First-principles data

According to r²SCAN, Ti<sub>6</sub>NbIn (#200) has a Ti 3d PDOS per atom integrated over occupied states of 2.9, an E<sub>F</sub>-referenced center of mass of the occupied Ti 3d partial DOS of -1.15 eV, a Nb 4d PDOS per atom integrated over occupied states of 4.5, an E<sub>F</sub>-referenced center of mass of the occupied Nb 4d partial DOS of -1.45 eV, an In 5s PDOS per atom integrated over occupied states of 1.2 and an E<sub>F</sub>-referenced center of mass of the occupied In 5s partial DOS of -6.38 eV. At the r²SCAN level, La<sub>2</sub>RhIn (#63) shows a plasma energy ħω_p of 3.29 eV, a Fermi velocity v<sub>F</sub> (rms) of 4.16 ×10⁵ m/s, a ρ<sub>0</sub> × λ of 21.8 ×10⁻¹⁶ Ω m², a lowest free-carrier plasma energy of 1.86 eV, a Drude plasma energy (maximum over directions) of 4.13 eV and a resistivity–mean free path product along the best axis of 16.1 ×10⁻¹⁶ Ω m².